When the reaction triazole → C2H2N3* + H* (by N-H scission, opening one of the surface's Si-N bonds; triazole = 1,2,4-triazole) on a-Si3N4 slab terminated by NH2 (4.3 nm⁻²) and NH (4.3 nm⁻²) (1.16 nm² cell, gas at 10 Pa) is calculated with transition-state theory on rev-vdW-DF2//r2SCAN+rVV10 (remark: this method missed its lab check on sticking probabilities; a lower path may exist; an unconfirmed saddle; its edge-sharing tetrahedra may be unusually reactive; one patch of a glass that a learned potential made; the product can fall back, so it assumes a further step that takes 1 s; the slab has a lower form; with estimated vibrations), the log10 of the net rate per site in s⁻¹, ignoring competing reactions (150 °C) is -4.2, the log10 of the net rate per site in s⁻¹, ignoring competing reactions (250 °C) is -6.0, the log10 of the net rate per site in s⁻¹, ignoring competing reactions (350 °C) is -7.3 and the log10 of the net rate per site in s⁻¹, ignoring competing reactions (450 °C) is -8.2.
We ran rev-vdW-DF2 on adsorbed Ni(CH2CCH2) on Si-terminated NiSi2(111) and found that its net Bader charge on the adsorbate is -1.35 e, its work function change on adsorption (one adsorbate per 1.15 nm²) is -0.37 eV and its highest harmonic wavenumber of the adsorbate is 3095 cm-1.
When trimethyl(pyrrolidino)silane adsorbed on TiN(111), with a full layer of O in the places of the next N (coverage 1.08 per nm², intact) is calculated with r2SCAN+rVV10 (remark: an idealized termination; a bond of the surface opens), the deformation energy of the surface is 1.47 eV, the deformation energy of the adsorbate is 0.28 eV, the interaction energy of the deformed adsorbate and surface is -3.22 eV and the nonlocal dispersion term of the adsorption energy is -0.56 eV.
We ran transition-state theory with Eckart tunneling on ωB97M-V//ωB97X-D3(BJ) on the gas-phase abstraction reaction of H atoms with In(CH3)3 to give In(CH2)(CH3)2 and H2 and found that its log10 of the reaction probability per collision (100 °C, high-pressure limit) is -6.3, its log10 of the reaction probability per collision (200 °C, high-pressure limit) is -5.5, its log10 of the reaction probability per collision (300 °C, high-pressure limit) is -4.9 and its log10 of the reaction probability per collision (400 °C, high-pressure limit) is -4.4.
When a vacant O site near the interface of SiO2 on Si3N4 (0.4 Å into the amorphous SiO2 from interface 1, at a site bonded to 2 Si) is calculated with HSE06 (remark: one site in one model; one charge is only metastable; this method missed its lab check; includes rebonding), the vertical level above valence band of amorphous Si3N4 (charge +1 to 0) is 1.54 eV, the relaxation energy after the vertical transition (charge +1 to 0) is 1.99 eV and the mass-weighted displacement ΔQ between the charge states (+1/0) is 2.9 amu^½ Å.
When the nearest metal to an H on metal at an O vacancy holding one H (charge -1; with two electrons trapped on metals) in InGaZnO4 (amorphous) is calculated with LAK ΔSCF on r2SCAN geometries (remark: not checked against measurements; a learned potential made the glass; without the cell's charged background, about 0.2 eV higher per unit of positive charge; some sites may ionize in a larger cell; some sites include a lasting rearrangement of the glass; most sites are probably less stable than at charge +1), the core-level Zn 2p binding-energy shift (relative to its element's mean in the defect-free film, mean over 15 sites where that is Zn) is 0.13 eV, the core-level Zn 2p binding-energy shift (relative to its element's mean in the defect-free film, lowest of 15 sites where that is Zn) is -0.17 eV, the core-level Zn 2p binding-energy shift (relative to its element's mean in the defect-free film, highest of 15 sites where that is Zn) is 0.53 eV, the core-level Zn 2p binding-energy shift (relative to its element's mean in the defect-free film, mean over the 12 sites where it's bonded to 3 O and 1 H) is 0.13 eV and the core-level Zn 2p binding-energy shift (relative to its element's mean in the defect-free film, mean over the 3 sites where it's bonded to 4 O and 1 H) is 0.10 eV.
When the reaction Al(EtCp)(CH3)2* → Al(EtCp)(CH3)* + CH3* on Al/Ni-terminated NiAl(110) is calculated with rev-vdW-DF2 (remark: this method missed its lab check), the activation barrier from the adsorbed reactant is 0.17 eV and the energy of the transition state relative to the gas-phase reactant is -1.07 eV.
We ran LAK + Boltzmann transport with a constant relaxation time on ReSiTi (P-62m) (r2SCAN structure) (remark: the same calculation in r2SCAN missed its lab check on Hall coefficients for a constant mean free path; so anisotropic that a polycrystal's value can lie far from the mean) and found that its ordinary weak-field Hall coefficient at 295 K (negative if electron-like) (field along a) is 9.24 ×10⁻¹⁰ m³/C, its ordinary weak-field Hall coefficient at 295 K (negative if electron-like) (field along c) is 16.8 ×10⁻¹⁰ m³/C and its ordinary weak-field Hall coefficient at 295 K (negative if electron-like) (averaged over directions) is 11.8 ×10⁻¹⁰ m³/C.
We ran PBEsol on Cl→Al substitution (Cl in place of Al) at the Σ3 (112)[1-10] symmetric tilt GB in CsCl-structure RhAl (one solute atom per 0.87 nm²) (remark: not checked against measurements) and found that its Rice-Wang change in the work of separation per solute atom (negative if embrittling) (solute at its most stable site on either fracture surface) is -3.48 eV.
We ran scalar-relativistic Hartree-Fock on an isolated pair of neutral Ga and Y atoms (lowest electronic state found, head-on collision, by centre-of-mass energy) (remark: not checked against measurements) and found that its distance of closest approach (at 1000 eV) is 0.611 Å and its distance of closest approach (at 3000 eV) is 0.4289 Å.
We ran r2SCAN+rVV10 on a substrate-free HfO2 film with a thickness of 12 cation layers, cut parallel to the (011) plane of the polar Pca21 crystal (polar axis c, with 1 × (F⁻ added on the positive face and O replaced by F on the negative face) per 37 Å² cell) (remark: not checked against measurements) and found that its mean bond length of F bound to 2 cations (at the polarization's negative face) is 2.19 Å, its mean Bader charge of F bound to 2 cations (at the polarization's negative face) is -0.78 e, its mean bond length of O bound to 2 cations (at the polarization's negative face) is 2.02 Å, its mean Bader charge of O bound to 2 cations (at the polarization's negative face) is -1.27 e, its mean bond length of O bound to 3 cations (at the polarization's negative face) is 2.11 Å and its mean Bader charge of O bound to 3 cations (at the polarization's negative face) is -1.31 e.
We ran optB88-vdW//rev-vdW-DF2 on CH3CO adspecies on the Si-terminated (011) surface of IrSi (cell axes b < a < c) (remark: the same calculation in rev-vdW-DF2 missed its lab check) and found that its formation energy (against CH4(g), H2O(g) and H2(g)) is 1.12 eV.
When the etch step Cl2(g) → 2 Cl (each on 3 Ta) (Cl2 breaking its Cl-Cl bond) on bare θ-TaN(0001), ending in Ta (0.89 nm² cell) is calculated with r2SCAN+rVV10 (remark: not checked against measurements; no saddle was found; the surface is metastable, as it has a lower form), the activation barrier (from the start of the path) is 0.00 eV.
When the surface reaction CH3NHCHC_ads → CH2NHCHC_ads + H_ads on single-crystal Ni(111) is calculated with rev-vdW-DF2 (remark: this method missed its lab check), the activation barrier from the adsorbed reactant is 0.76 eV.
We ran r2SCAN+rVV10 on the reaction Si3H8(g) → SiH(SiH3)2* + H* (dissociative adsorption) at the two atoms of one dimer (bare Si and bare Si) on clean Si(001)-(2×1) surface (2.36 nm² cell) and found that its zero-point correction to the activation barrier (from the adsorbed state) is -0.01 eV, its zero-point correction to the transition-state energy (relative to the separated reactants) is 0.00 eV, its zero-point correction to the adsorption energy before reaction is 0.00 eV and its zero-point correction to the reaction energy (from the separated reactants to the product) is 0.03 eV.
When the reaction MoCl3* → MoCl2* + Cl* (further dissociation; following MoCl5 → MoCl4* + Cl* and then MoCl4* → MoCl3* + Cl*; the grafted Mo is bonded to four Ru of the surface) on bare Ru(0001) (1.01 nm² cell) is calculated with rev-vdW-DF2//r2SCAN+rVV10 (remark: not checked against measurements; other bonds change too; the initial surface has a lower form), the reaction energy is -1.32 eV.